Computed values

orthorhombic TiSi2 (titanium silicide) (space group Fddd, no. 70), Sn(i) diffusion, axes a < b < c by optB86b-vdW on r2SCAN geometries (remark: not checked against measurements) -> migration barrier (along [10-1]) 1.61 eV, migration barrier (in all three dimensions) 1.81 eV, solution energy at the highest saddle (against bulk Sn) 5.15 eV, energy of the true interstitial above the lowest form, where it takes a host atom's site 2.99 eV, migration barrier as a true interstitial, never resting on a host atom's site 2.14 eV
the reaction CH3CNCH3* → CH3CNCH2* + H* on Al/Rh-terminated RhAl(110) by rev-vdW-DF2 -> C-H distance in the transition state (breaking bond) 1.60 Å, magnitude of the transition state's imaginary frequency (rigid slab) 836 cm-1, net Bader charge on the adsorbate in the transition state -1.15 e, zero-point correction to the forward barrier -0.15 eV
Si2N2O (amorphous), reaction Si-N + H2O → Si-OH + H-N of one molecule with one Si-N bond, at one 1.75 Å bond picked as typical, with the attacked Si bonded to 4 N, and the leaving N to 3 Si at angles of 109° and 121° to the bond by PBE0-D3(BJ) on r2SCAN+rVV10 geometries (remark: the same calculation in r2SCAN+rVV10 missed its lab check on reaction energies; a learned potential made the glass; the attacked bond doesn't fully break) -> reaction energy (from the free gas and the empty glass, negative if favourable) 1.09 eV
gas-phase reaction cyclo[CH(CH2CH3)CH2CH2CH2CH2CH2] → cyclo[C(CH2CH3)CH2CH2CH2CH2CH] + H2 by transition-state theory on ωB97M(2)//ωB97M-V with Lindemann falloff (remark: the same calculation in ωB97M-V missed its lab check on main-group rates) -> log10 of the rate constant in s⁻¹ (300 °C, in 100 Pa of N2) -27.8
CoSi2 (space group Fm-3m), interstitial Sn by DFT-r2SCAN -> relaxation volume (192-site supercell) 21.1 Å³, distance from the defect atom to the nearest Si atom 2.58 Å, Bader charge of the Sn defect atom 0.77 e
Cl-loss channel forming HfBr⁻ in DEA to gaseous HfClBr by r2SCAN-D4//ωB97X-D3(BJ) (remark: not checked against measurements) -> thermochemical threshold energy at 0 K 4.65 eV
H⁻ production by DEA to gas-phase SnH(NH2)2 with Sn(NH2)2 as the neutral fragment by r2SCAN-D4//ωB97X-D3(BJ) (remark: not checked against measurements) -> thermochemical threshold energy at 0 K 0.49 eV
bare W(110), reaction ZrCl4 → ZrCl3* + Cl* at a full inhibitor layer of butanethiol (bound by BuSH → C4H9* + S* + ½ H2; 2.7 per nm²), less one molecule per cell,, 1.48 nm² cell by rev-vdW-DF2//r2SCAN+rVV10 (remark: not checked against measurements) -> reaction energy (from the separated reactants to the adsorbed products) -2.14 eV
gaseous Fe(CO)2, name: dicarbonyliron by ωB97M-V//ωB97X-D3(BJ) -> ground-state spin multiplicity 3
rutile TiO2 with 1 Dy for Ti and 1 Ta for Ti in 8 formula units, lowest arrangement found, stress-free, space group Cm, the ideal rutile cell's axes a ≤ b by DFT-PBEsol (remark: the same calculation in PBEsol on the r2SCAN+rVV10 structure missed its lab check) -> optical permittivity along a 6.15, optical permittivity along b 6.15, optical permittivity along c 7.19
t-HfO2 (001) slab in vacuum (P42/nmc, 6 cation layers), indexed on a 3.6 × 3.6 × 5.2 Å cell, with 2 × (O replaced by 2 F) on each face per 25 Å² cell by HSE06 on r2SCAN+rVV10 geometries (remark: this method missed its lab check; it may have no barrier to the lower form; only metastable; the k-mesh can miss a band edge) -> ionisation energy (from the bulk band edge, mean of both faces) 9.53 eV
reactant complex of the gas-phase protolysis MoO2Cl2 + (CH3)2NNH2 → MoO2(CH3N(CH3)NH)Cl + HCl, singlet by ωB97X-D3(BJ) -> H-Cl distance (bond that the reaction forms) 2.49 Å, H-Cl Mayer bond order (bond that the reaction forms) 0.04
reduced-density amorphous InGaZnO4 (ρ = 4.75 g cm⁻³), Ga atom (bonded to 4 O at 1.82 to 1.94 Å), defect-free, quenched sample 4 by LAK on r2SCAN geometries (remark: such values missed their lab check; a learned potential made the glass; the sign means little, as η is near 1) -> quadrupole coupling C_Q of ⁷¹Ga -20.9 MHz
gamma-ZrH (space group P42/mmc), r2SCAN structure by PBEsol + Boltzmann transport with a constant mean free path (remark: the same calculation in r2SCAN missed its lab check; the mean Hall coefficient's sign depends on the scattering that is assumed; so anisotropic that a polycrystal's value can lie far from the mean) -> ordinary weak-field Hall coefficient at 295 K (negative if electron-like) (field along a) -1.00 ×10⁻¹⁰ m³/C, ordinary weak-field Hall coefficient at 295 K (negative if electron-like) (field along c) 1.50 ×10⁻¹⁰ m³/C, ordinary weak-field Hall coefficient at 295 K (negative if electron-like) (averaged over directions) -0.168 ×10⁻¹⁰ m³/C
rutile TiO2, chlorine dopant on an oxygen site by DFT-r2SCAN -> distance from the Cl atom to its nearest neighbour, Ti (charge +1) 2.30 Å, displacement of the Cl atom from the lattice site (charge +1) 0.19 Å, distance from the Cl atom to its nearest neighbour, Ti (charge 0) 2.29 Å, displacement of the Cl atom from the lattice site (charge 0) 0.15 Å
4H-SiC, defect pair of a boron dopant on a silicon site and a boron dopant on a silicon site, 4H polytype, charge -1, spin 1/2, on the hexagonal site of Si and the hexagonal site of Si, about C1 symmetry, nucleus: C with 1 B at 1.66 Å and 3 Si at 1.89 to 1.92 Å, 3.17 Å from the atom with the most spin by DFT-HSE06 -> principal ¹³C hyperfine value (smallest in size) 5.72 MHz, principal ¹³C hyperfine value (middle in size) 6.32 MHz, principal ¹³C hyperfine value (largest in size) 15.2 MHz, core-polarization part of the isotropic ¹³C hyperfine coupling -2.88 MHz
a (110) superlattice of rutile TiO2 and ZrO2, 2 and 1 cation planes in turn, stress-free, space group P-1 by HSE06 on r2SCAN+rVV10 geometries (remark: not checked against measurements; the rutile cell can't hold a distortion that may lower it) -> calculated band gap 3.81 eV
V_O+H complex in a-InZnO with In:Zn = 1:3, mean over sites by DD-PBE0 (remark: a learned potential made the glass; not checked against measurements; only 10 of 21 sites gave a value; in r2SCAN it would probably ionise first at some sites) -> lowest single-hop barrier (charge +1, H moves among the metals) 1.40 eV
Mo, germanium–vacancy pair, in the lowest form on its migration path by DFT-r2SCAN (remark: the same calculation in PBEsol missed its lab check) -> relaxation volume -7.1 Å³
Hf(NH2)Cl3(ads) → Hf(NH)Cl3(ads) + H(ads) on HfN(100) with mixed Hf/N termination by harmonic transition-state theory on RPBE//rev-vdW-DF2 (remark: the program warned about an electronic state) -> log10 of the forward rate constant in s⁻¹ (200 °C) -0.6, log10 of the forward rate constant in s⁻¹ (300 °C) 1.8, log10 of the forward rate constant in s⁻¹ (400 °C) 3.4, log10 of the backward rate constant in s⁻¹ (300 °C, per site at unit coverages) -3.2
reaction Si(CH3)2(N(C(CH3)(NCH(CH3)2))(CH(CH3)2))* → iPr-amd* + Si(CH3)2* on Cu(111), iPr-amd: N,N'-diisopropylacetamidinate by rev-vdW-DF2 (remark: this method missed its lab check) -> activation barrier from the adsorbed reactant 0.67 eV
the reaction Ru(cod)(CO)3* + O* → Ru(CO)3* + cyclo[CH(O)CH2CH2CHCHCH2CH2CH]* on Ru(0001), cod: 1,5-cyclooctadiene by harmonic transition-state theory on RPBE//rev-vdW-DF2 (remark: the barrier may be too low, as DFT didn't follow the whole path; a much lower path may exist; only an estimate, as no saddle converged) -> log10 of the backward rate constant in s⁻¹ (300 °C, per site at unit coverages) -10.4
gaseous Y(OMe)3⁻, doublet, anion of: trimethoxoyttrium by ωB97X-D3(BJ) -> zero-point energy 3.300 eV
the gas-phase dissociative electron attachment e⁻ + NHEt → NEt + H⁻, parent molecule: ethylaminyl radical by r2SCAN-D4//ωB97X-D3(BJ) (remark: not checked against measurements) -> thermochemical threshold energy at 0 K 2.89 eV
gaseous CHCNH2 by PBE0-D3(BJ) -> dipole moment 1.80 D, HOMO energy -6.57 eV, calculated HOMO-LUMO gap 6.23 eV, zero-point energy 117.0 kJ/mol, standard entropy at 298 K 253 J/(mol K)
orthorhombic YIrGe2 (yttrium iridium germanide) (space group Immm, no. 71), r2SCAN structure, axes a < b < c by DFT-PBEsol -> ballistic conductance per area (across the (111) plane) 0.399 ×10¹⁵ S/m²
aqueous cleavage of the Si-B bond of SiH2(OH)-BH3⁻ (a cluster model of boron-doped silicon) by HF, 3 further explicit waters, etchant at 1 mol/L, direct path with no adduct by ωB97M-V/SMD//B3LYP-D4 (remark: this method missed its lab check) -> gas-phase electronic part of the Gibbs energy barrier at 25 °C -36.2 kJ/mol, continuum solvation part of the Gibbs energy barrier at 25 °C 67.9 kJ/mol, zero-point part of the Gibbs energy barrier at 25 °C 1.3 kJ/mol, thermal enthalpy part of the Gibbs energy barrier at 25 °C 0.0 kJ/mol, entropic (-TΔS) part of the Gibbs energy barrier at 25 °C 46.5 kJ/mol
C2H4 adsorbed on Si-terminated ZrSi2(021) (axes c < a < b) by rev-vdW-DF2 (remark: this method missed its lab check) -> adsorption energy (negative if bound) -1.25 eV, formation energy (against CH4(g) and H2(g)) 1.10 eV
non-crystalline Si3N4 with 4.3 surface NH2 and 4.3 surface NH per square nanometer, (cyclopentadienyl)tris(dimethylamido)hafnium adsorbed on a full inhibitor layer of hexafluoroacetylacetone (enol) (bound by Hhfac + NH2* → C5HO2F6* + NH3; 1.7 per nm²), less one molecule per cell,, 1.16 nm² cell by transition-state theory on optB88-vdW//r2SCAN+rVV10 (remark: not checked against measurements; one patch of a glass that a learned potential made; the slab has a lower form; with estimated vibrations) -> Arrhenius activation energy of molecular desorption (250 °C) 1.29 eV, log10 of the rate constant of molecular desorption in s⁻¹ (150 °C) 3.8, log10 of the rate constant of molecular desorption in s⁻¹ (250 °C) 6.7, log10 of the rate constant of molecular desorption in s⁻¹ (350 °C) 8.7
θ-Al2O3, aluminum–oxygen divacancy, charge +2, spin 3/2, on the Al site with 4 O at a mean 1.77 Å and the O site with 3 Al at a mean 1.83 Å, about Cs symmetry, nucleus: O with 3 Al at 1.80 to 1.94 Å, 2.98 Å from the atom with the most spin, mean of 2 alike by DFT-HSE06 (remark: the ground state is unsure) -> isotropic ¹⁷O hyperfine coupling a -14.0 MHz, axial ¹⁷O hyperfine coupling b (A∥ = a + 2b) -27.4 MHz, quadrupole coupling eQVzz/h of ¹⁷O -7.18 MHz, field-gradient asymmetry η 0.40, net spin on the atom (in its Voronoi cell) 0.502 electrons, net s spin on the atom (in its PAW sphere) 0.009 electrons
gaseous AlH2(acac), 10 Pa in 100 Pa of N2, acac: acetylacetonate by unimolecular rate theory on ωB97M-V//PBE0-D3(BJ) (remark: this method missed its lab check on main-group rates) -> log10 of the total one-step unimolecular decomposition rate in s⁻¹ (100 °C) -15.5, log10 of the total one-step unimolecular decomposition rate in s⁻¹ (200 °C) -9.5, log10 of the total one-step unimolecular decomposition rate in s⁻¹ (300 °C) -5.6, log10 of the total one-step unimolecular decomposition rate in s⁻¹ (400 °C) -2.8, temperature at which the total one-step unimolecular decomposition rate reaches 0.01 s⁻¹ 435 °C
hydrogenated a-SiCN containing 21 atom % H (Si46N32C26H28 supercell), one NO molecule, at one cell's lowest site, centred 2.41 Å from the nearest atom of the undisturbed glass, closest contact N to H 2.19 Å, at rest by r2SCAN+rVV10 (remark: the glass is a bond-switching model; the search can miss sites where the gas takes an electron or reacts; for the intact gas, which may also react with the glass) -> harmonic wavenumber of the guest with the glass held still (highest mode) 1950 cm-1, harmonic wavenumber of the guest with the glass held still (2nd highest mode) 150 cm-1, harmonic wavenumber of the guest with the glass held still (3rd highest mode) 110 cm-1, harmonic wavenumber of the guest with the glass held still (4th highest mode) 100 cm-1, harmonic wavenumber of the guest with the glass held still (5th highest mode) 60 cm-1, harmonic wavenumber of the guest with the glass held still (6th highest mode) 50 cm-1